Computed values

When Re on Zn's site in wurtzite ZnO (space group P63mc) (in its lowest form at each charge) is calculated with HSE06 (remark: not checked against measurements), the Fermi level above EV at which the stable charge state changes between +3 and +2, for a hydrostatic volume change of -1.5% is 1.941 eV, the Fermi level above EV at which the stable charge state changes between +3 and +2, for a hydrostatic volume change of +1.5% is 2.095 eV, the CTL (+3/+2) referenced to the valence band edge, -2% in-plane biaxial strain on (001) is 1.916 eV, the CTL (+3/+2) referenced to the valence band edge, +2% in-plane biaxial strain on (001) is 2.158 eV, the (+3/+2) charge transition level above the VBM at -1% strain under uniaxial stress along [100], most favorable defect orientation is 1.936 eV and the (+3/+2) charge transition level above the VBM at +1% strain under uniaxial stress along [100], most favorable defect orientation is 1.994 eV.

We ran PBEsol on HSE06 geometries on a substitutional chromium impurity at the gallium site (Cr_Ga) in GaN (q = -1, S = 2, approx. C3v) and found that its sum of Cr atomic spin populations is 3.41 electrons, its sum of Ga atomic spin populations is 0.25 electrons and its sum of N atomic spin populations is 0.34 electrons.

When an O atom (bonded to 3 Ga; 2.71 Å from the defect) at an O vacancy holding one H (charge +1; as H on metal; the missing O was bonded to 3 Ga; nearest metals Ga at 1.9 Å, Ga at 2.1 Å, Ga at 2.1 Å, Ga at 3.0 Å and Ga at 3.2 Å) in Ga₂O₃ in the amorphous phase is calculated with r2SCAN (remark: not checked against measurements; a learned potential made the glass; without the cell's charged background, about 0.2 eV higher per unit of positive charge; with the core hole its sign may differ), the initial-state O 1s core-level binding energy shift relative to the O average in the defect-free film is 0.01 eV and the initial-state chemical shift of the O 1s XPS binding energy from the same atom's defect-free value is 0.05 eV.

We ran harmonic transition-state theory on RPBE//rev-vdW-DF2 on the SiH₂Cl–H bond-breaking step SiH₃Cl* → SiH₂Cl* + H* on Si-terminated NiSi₂(111) with 7.8 CO nm⁻² preadsorbed (surface cell area 1.15 nm²) (remark: the surface itself rearranges; the layer rearranges into a lower form than its reference; an adsorbed state may be short-lived; the layer has a lower arrangement that the search missed; counts from the reactant's rearranged layer; the layer is metastable; the reactant is unbound in this method, so this means little) and found that its log10 kf(200 °C) in s⁻¹ is -1.9, its log10 kf(300 °C) in s⁻¹ is 0.5 and its log10 kf(400 °C) in s⁻¹ is 2.2.

We ran ωB97X-D3(BJ) on the gas-phase silylation Pt(CH3)3Cp + SiH4 → Pt(SiH3)(CH3)2Cp + CH4 and found that its 298 K reaction entropy at 1 bar is -9.4 J/(mol K) and its ΔZPE_rxn is 5.6 kJ/mol.

We ran rev-vdW-DF2 on the reaction Ni(tmeda)Cl2* → Ni(tmeda)Cl* + Cl* on Al-terminated NiAl(100) (tmeda: tetramethylethylenediamine) (remark: this method missed its lab check; it probably has a faster way to split) and found that its Ea from the adsorbed reactant is 0.10 eV and its transition-state energy relative to the gas-phase reactant is -5.11 eV.

We ran LDA on P21/c Hf₀.₅Zr₀.₅O₂ with 9.38% of the cations replaced by Ga and 9.38% by V (zero pressure, one Hf₁₃Zr₁₃Ga₃V₃O₆₄ SQS) (remark: not checked against measurements) and found that its energy difference from the polar Pca2_1 phase, E − E(Pca2_1) is -33.0 meV per formula unit.

We ran r2SCAN ΔSCF on r2SCAN+rVV10 geometries on a surface Zr atom (bonded to 6 O; 1.2 Å below the adsorbate-free surface's top heavy atom) beside the adsorbed product of the step O-H* + (O)2Zr(C5H5)(NMe2)* → (O)3Zr(C5H5)* + HNMe2 (earlier: ZrCp(NMe2)3 binds at O-H and loses NMe2 as HNMe2, then the grafted group loses NMe2 as HNMe2 to another O-H) on surface-hydroxylated m-ZrO₂(-111) (4.5 OH_br/nm²) (adsorbed at an areal density of 0.75/nm²) (remark: its lab check passed, but had no case like this; its calibration, in a metal, may not carry over; the product may have lower forms; less sure for a transition metal in a compound) and found that its EB(Zr 3d5/2) (adsorbate-free surface E_vac = 0, calibrated to one experimental line) is 186.67 eV.

When the etch step (*Ge)GeHCl2 + H2O(g) → *GeH + GeHCl2(OH)(g) (H2O breaking the last Ge-Ge back bond) on H-covered Ge(111) with one adatom bound to each topmost Ge (1.25 nm² surface cell) is calculated with HSE06-D3(BJ)//r2SCAN+rVV10 with a ωB97M-V cluster correction (remark: not checked against measurements), the reactant adsorption energy (negative if bound) is -0.23 eV, the ΔE (separated reactants → separated products) is 0.57 eV, the energy of the adsorbed products relative to the separated reactants is 0.23 eV and the E_des of the gaseous product is 0.34 eV.

When the vacancy-lanthanum pair (V_O–La_Zr) in HfZrO₄ (space group Pc) (polar orthorhombic phase, Hf and Zr in alternate (001) planes, charge 0, spin 1/2, on the O site with 1 Hf and 2 Zr at a mean 2.11 Å, about C1 symmetry, nucleus: Zr with 6 O at 2.02 to 2.24 Å, 3.58 Å from the atom with the most spin) is calculated with DD-PBE0 on HSE06 geometries, the ⁹¹Zr quadrupole coupling constant CQ is -31.6 MHz and the N↑ − N↓ in the atom's Voronoi cell is 0.192 electrons.

When an In atom (bonded to 5 O; 2.50 Å from the defect) at interstitial H (charge -1; as a hydroxyl; nearest metals Zn at 2.4 Å, In at 2.5 Å, In at 2.5 Å, Ga at 2.7 Å and Ga at 2.7 Å) in amorphous In-Ga-Zn-O (In:Ga:Zn = 2:3:1) is calculated with LAK on r2SCAN geometries (remark: such values missed their lab check, which had only other elements; a learned potential made the glass; metals trap two of the electrons, and in HSE06 such forms are almost never as stable as charge +1), the ¹¹⁵In quadrupolar coupling constant C_Q is 132 MHz.

We ran r2SCAN ΔSCF on an O atom (neighbours Ga at 1.86 Å (which has 5 O), Zn at 2.08 Å (5 O), In at 2.25 Å (5 O); 3.36 Å from the defect) at an O vacancy with one H 3.2 Å away (charge -1; as H on metal; the missing O was bonded to 3 In and 1 Ga; the metals nearest to the vacant site are Zn at 1.4 Å, In at 1.8 Å, In at 2.3 Å, Ga at 3.0 Å and Ga at 3.5 Å) in low-density amorphous structure of InGaZnO₄ at 5.53 grams per cubic centimetre (remark: not checked against measurements; a learned potential made the glass; metals trap two of the electrons, and in HSE06 such forms are almost never as stable as charge +1; includes a lasting rearrangement of the glass; without the cell's charged background, about 0.2 eV higher per unit of positive charge) and found that its O 1s BE shift vs. mean O BE of the defect-free film is -1.27 eV.

When In substituting for Si near the a-SiO₂/a-InGaZnO₄ interface (5.5 Å into the amorphous SiO2 from interface 1, at a site bonded to 4 O, Fermi level at the VBM of amorphous InGaZnO4, against tetragonal In and Si) is calculated with HISS (remark: one site in one model; a hybrid's energy for a metal is a doubtful reference; not checked against measurements), the formation energy for a defect charge of +1 is 7.43 eV, the formation energy for a defect charge of 0 is 8.62 eV and the formation energy for a defect charge of -1 is 9.95 eV.

When the gas-phase silylation SiBr4 + SiHCl3 → SiBr3SiCl3 + HBr is calculated with ωB97M-V//ωB97X-D3(BJ) (remark: not checked against measurements), the ΔHr(T = 298 K) is 79.8 kJ/mol, the reaction free energy ΔG at 100 °C and 1 bar is 84.9 kJ/mol, the reaction free energy ΔG at 200 °C and 1 bar is 87.3 kJ/mol, the reaction free energy ΔG at 300 °C and 1 bar is 89.7 kJ/mol and the reaction free energy ΔG at 400 °C and 1 bar is 92.2 kJ/mol.

We ran r2SCAN with semicore states on an O atom (bonded to 2 Ga and 1 Zn at 1.87 to 1.94 Å) in amorphous In-Ga-Zn-O (In:Ga:Zn = 1:4:1) (pristine structure from quench run 8) (remark: such values missed their lab check; a learned potential made the glass) and found that its oxygen-17 quadrupolar coupling C_Q is 5.52 MHz.

When tantalum diffusing by the vacancy mechanism in TiB₂ (space group P6/mmm) (occupying the Ti lattice site, associated with a missing Ti atom) is calculated with PBEsol on r2SCAN geometries (remark: the same calculation in r2SCAN missed its lab check; may not be converged with the cell's size), the Q at fixed vacancy concentration is 7.49 eV.

When Co replacing Al at the θ-CuAl₂(001)/WC-type TaN(0001) coincidence interface (Al-terminated CuAl₂, N-terminated TaN) (one solute atom per 1.08 nm², with TaN strained 0.1% and -3.7% to fit a 3:15 surface-cell match at 15° rotation) is calculated with PBEsol (remark: the same calculation in r2SCAN missed its lab check; an idealized interface, with no sites tried inside the TaN; may depend strongly on the coverage; the conductor would break within itself first; the fracture surfaces are metastable), the Rice-Wang change in work of separation per solute atom, solute on the CuAl₂ fracture surface (negative if embrittling) is -0.62 eV.

We ran PBEsol on polar orthorhombic Hf₀.₅Zr₀.₅O₂ (space group Pca2_1) with 3.12% of the cations replaced by Sc and 1.56% of the anions replaced by H (zero pressure, one Zr₁₆Hf₁₅ScO₆₃H SQS) (remark: not checked against measurements) and found that its orientationally averaged ε∞ is 5.34.

When HF₂⁻-induced Ge–O bond breaking in the oxidized-SiGe model compound Ge(OH)₃-OSiH₃ in water (2 added explicit waters, c(etchant) = 1 mol/L, along the associative path) is calculated with ωB97M-V/SMD//B3LYP-D4 (remark: this method missed its lab check), the relative electronic energy of the pre-reactive complex (separated reactants set to zero) is -53.3 kJ/mol, the electronic energy of the first saddle point (Ge–F bond formation) measured from the separated reactants is -45.9 kJ/mol, the electronic energy of the adduct intermediate relative to the separated reactants is -59.5 kJ/mol, the ΔE(TS2, Ge–O cleavage + H transfer) vs. separated reactants is -31.9 kJ/mol and the electronic energy of the exit-channel complex relative to the separated-reactant asymptote is -84.1 kJ/mol.

When Sb_2 on F-terminated TiN(111), F filling every site of the next N layer (before reaction with the surface) is calculated with r2SCAN+rVV10 (remark: this method missed its lab check; an idealized termination), the flat-lying to heaped or upright conversion energy is 0.06 eV.

We ran r2SCAN+rVV10 on 5-atom Fe cluster on the Ti(0001) surface (lowest-energy structure found, unreacted with the surface) (remark: this method missed its lab check; a larger cell may hold a lower, longer shape; rests on an intact structure that is metastable against reacting with the surface; the slab's magnetism may be an artefact; its magnetic state differs between methods) and found that its dissociation energy into adsorbed 3-atom and 2-atom clusters is 0.66 eV.

We ran r2SCAN on an O atom (neighbours In at 2.22 Å (which has 6 O), In at 2.22 Å (5 O), In at 2.25 Å (6 O), In at 2.29 Å (5 O); 2.43 Å from the defect) at an O vacancy (charge +2; the missing O was bonded to 3 In; nearest metals In at 2.3 Å, In at 2.4 Å, In at 2.4 Å, In at 3.2 Å and In at 3.5 Å) in amorphous In-Zn oxide (In:Zn = 5:1) (remark: such values missed their lab check; a learned potential made the glass) and found that its oxygen-17 quadrupolar coupling C_Q is -2.71 MHz and its asymmetry parameter of the nuclear quadrupole interaction is 0.64.

When a shorted capacitor of polar (Pca21) HfO2 (001) between Ti-ended TiN(111) electrodes (8 cation planes thick, rock-salt TiN strained to fit the film, abrupt single-domain model, polarization counted from cubic fluorite, with 1/2 O removed and 1/2 N added for each outermost cation at its top interface, at the top electrode) is calculated with r2SCAN+rVV10 (remark: this method missed its lab check; a band edge is near the Fermi level in r2SCAN+rVV10, so carriers may spill into the film; includes any change in the interface's bonding), the effective charge-screening length l_eff is 0.117 Å.

We ran rev-vdW-DF2 on the reaction cyclo[C(CH₃)CHCCHCH]* → cyclo[C(CH₂)CHCCHCH]* + H* on Al-terminated D023-ZrAl₃(110) and found that its length of the breaking C-H bond in the transition state is 2.04 Å, its TS imaginary mode frequency with a frozen slab (absolute value) is 263 1/cm, its net Bader charge on the adsorbate in the activated complex is -1.79 e and its ZPE(TS) − ZPE(reactant state) is -0.16 eV.